At the r²SCAN+rVV10 level, SiH$_{3}$Cl adsorbed on the bare (110) facet of W (coverage 0.88 × 10¹⁴ cm⁻², molecular state) (remark: at best metastable, as a reacted form is lower in r2SCAN+rVV10) shows a surface deformation energy of 0.18 eV, an E(adsorbate in adsorbed geometry) − E(relaxed free adsorbate) of 2.65 eV, an interaction energy of adsorbate and substrate frozen in their adsorbed geometries of -6.02 eV, a nonlocal dispersion component of E$_{ads}$ of -0.35 eV, an adsorption-induced change in zero-point energy of -0.05 eV and a top harmonic vibrational wavenumber of the adsorbate of 1677 1/cm.
At the PBE0-D3(BJ)//ωB97X-D3(BJ) level, the gas-phase dissociation SiH2(NsBu2) → SiH2 + NsBu2 (remark: not checked against measurements) shows a bond dissociation energy (BDE) at 0 K of 2.98 eV.
At the HSE06 hybrid DFT level, Al on Sn's site next to a vacancy of O in rutile SnO2 (space group P42/mnm) (in its lowest form at each charge) (remark: the supercell may bias an open shell's anisotropy; not checked against measurements) shows a dΔE_f/dε for (001) in-plane biaxial strain (positive in tension), q = +2, ε$_{F}$ = 0 at the VBM of 80 meV/%, a strain derivative of the defect formation energy for uniaxial stress along [100] (tensile strain positive), charge state +2, E$_{F}$ at the VBM, minimum over defect orientations of 15 meV/% and an upper limit over orientations of the formation energy vs. tensile strain slope, uniaxial stress along [100], charge +2, Fermi energy at the valence band edge of 19 meV/%.
At the rev-vdW-DF2 level, the reaction SiCl2CH3* → CH3* + SiCl2* on Cu(111) (remark: this method missed its lab check) shows an activation energy (E$_{a}$) relative to the adsorbed reactant state of 1.27 eV.
According to r²SCAN on HSE06 geometries, the $\mathrm{N_{C}}$-$\mathrm{V_{Si}}$ complex in 4H-silicon carbide (4H polytype, charge 0, spin 3/2, on the hexagonal site of C and the quasi-cubic site of Si, about Cs symmetry, nucleus: C with 4 Si at 1.88 to 1.90 Å, 2.92 Å from the atom with the most spin, mean of 3 alike) (remark: a state with opposed spins is lower; not HSE06's ground state; in a test radical the isotropic part was over 25% off the all-electron value) has a ¹³C Fermi contact term a of 7.92 MHz and a dipolar ¹³C hyperfine coupling constant T (A∥ = a$_{iso}$ + 2T) of 1.78 MHz.
According to r²SCAN+rVV10, one CH4 molecule in amorphous SiOCN with 11% H (modelled as Si40O40N18C10H14) (at one cell's bottleneck, in a ring of 9 Si, 6 N and 3 O atoms, centred 1.74 Å from the nearest atom of the undisturbed glass, closest contact H to H 1.84 Å, at the transition state) (remark: the glass is a bond-switching model) has a highest harmonic normal-mode frequency of the gas species with the glass network fixed of 3360 1/cm, a 2nd highest harmonic normal-mode frequency of the gas species with the glass network fixed of 3210 1/cm, a 3rd highest harmonic frequency of the guest (host atoms fixed) of 3150 1/cm, a 4th highest harmonic normal-mode frequency of the gas species with the glass network fixed of 3040 1/cm, a 5th highest harmonic normal-mode frequency of the gas species with the glass network fixed of 1570 1/cm and a 6th highest harmonic normal-mode frequency of the gas species with the glass network fixed of 1550 1/cm.
According to RPBE//r²SCAN+rVV10, the etch step (*O)3Si(CH3) + HCl(g) → (*O)3SiCl + CH4(g) (HCl replacing CH3) on a-SiO$_{2}$ with Si-CH$_{3}$ species at an areal density of 4.1 nm⁻² (initial d(Si-O) = 1.61, 1.64, 1.66 Å and d(Si-C) = 1.84 Å at the reacting Si, 1.84 Å bond broken, cell area 1.45 nm²) (remark: r2SCAN+rVV10 missed its lab check on barriers; may include the release of crowding strain; one patch of a glass that a learned potential made; one site of one small amorphous model) has a ΔE‡ relative to the adsorbed reactants of 2.19 eV, a TS energy relative to isolated reactants of 2.16 eV and a reverse barrier height measured from the adsorbed product state of 3.02 eV.
According to scalar-relativistic ωB97M-V, an isolated pair of neutral Na and Ag atoms (lowest electronic state found, classical scattering by the repulsive part of the potential, by centre-of-mass energy) (remark: not checked against measurements) has a momentum-transport cross section for collisions at 100 eV of 3.53 Å², a momentum-transport cross section for collisions at 300 eV of 2.07 Å², a momentum-transport cross section for collisions at 1000 eV of 1.02 Å² and a momentum-transport cross section for collisions at 3000 eV of 0.482 Å².
At the r²SCAN+rVV10//rev-vdW-DF2 level, the reaction Co(acac)3* → Co(CH3C(O)CHC(CH2)O)(acac)2* + H* on Al/Co-terminated CoAl(110) (acac: acetylacetonate) (remark: the same calculation in rev-vdW-DF2 missed its lab check; the slab's lower magnetic state isn't used) shows an activation energy (E$_{a}$) relative to the adsorbed reactant state of 0.20 eV and an E$_{TS}$ relative to the gas-phase reactant of -2.61 eV.
According to TASK on r²SCAN geometries, GaN (P63mc) with Ge on 2.08% of the Ga sites (9.2×10²⁰ cm⁻³) (periodic array of neutral dopants, at the undoped r2SCAN lattice, no spin-orbit coupling) (remark: the same calculation in HSE06 missed its lab check) has a computed bandgap shift of the undoped host with the same number of added electrons and a uniform compensating background of -0.034 eV, an increase in the absorption threshold energy on adding the same number of electrons to the undoped host in jellium of 1.285 eV, an optical mass m$_{opt}$ with the donors replaced by host atoms and jellium at the same free-electron count of 0.405 m_0 and a bare plasma frequency ω$_{p}$ of the dopant-free host with equally many electrons in jellium of 1.76 eV.
At the vdW-DF2 level, CF2 adsorbed on bare cubic TaN(100), distorted (coverage 0.65 per nm², intact) (remark: the thin slab distorts; the surface is metastable, as it has a lower form; at best metastable, as a reacted form is lower in r2SCAN+rVV10) shows a shortest interfacial C-Ta bond, adsorbate C to substrate Ta of 2.27 Å.
According to PBE0-D3(BJ)//ωB97X-D3(BJ), gaseous RuO2Br (name: bromodioxoruthenium) (remark: not checked against measurements) has a vertical ionization energy of 10.19 eV, an electron affinity (vertical) of 3.03 eV, an adiabatic electron affinity EA_ad of 3.27 eV and a VDE (anion) of 3.41 eV.